{"compound": "(0001)-oriented Sc3Pt2 surface", "space_group": "P-3m1, no. 164", "method": "RPBE", "remark": "on (0001), next to Sc", "RPBE energy of O2 fragments coadsorbed on neighboring sites [eV]": -8.29}
{"compound": "(0001)-oriented CuTl2As surface", "space_group": "R3m, no. 160", "method": "RPBE", "remark": "on the second side of (0001), next to As, Cu and Tl", "RPBE energy of O2 fragments coadsorbed on neighboring sites [eV]": -1.89}
{"compound": "(010)-oriented AgRhTe4 surface", "space_group": "P21/c, no. 14", "method": "RPBE", "remark": "on (010), next to Rh and Te", "RPBE energy of O2 fragments coadsorbed on neighboring sites [eV]": -0.47}
{"compound": "(113)-oriented Pd6Ag5Sb surface", "space_group": "Pmmm, no. 47", "method": "RPBE", "remark": "on (113), next to Ag, Pd and Sb", "RPBE energy of O2 fragments coadsorbed on neighboring sites [eV]": -0.72}
{"compound": "YPdGe", "space_group": "Imm2", "system": "(031) surface", "method": "RPBE", "remark": "on the Y3PdGe2 side of (031), next to Pd and Y", "RPBE energy of O2 fragments coadsorbed on neighboring sites [eV]": -4.96}
{"compound": "(110)-oriented B2 ScCu surface", "space_group": "Pm-3m, no. 221", "method": "RPBE", "remark": "on (110), next to Cu and Sc", "RPBE energy of O2 fragments coadsorbed on neighboring sites [eV]": -9.11}
{"compound": "(001)-oriented NaCu2O2 surface", "space_group": "Pnma, no. 62", "method": "RPBE", "remark": "on (001), next to Cu and Na", "RPBE energy of O2 fragments coadsorbed on neighboring sites [eV]": 1.76}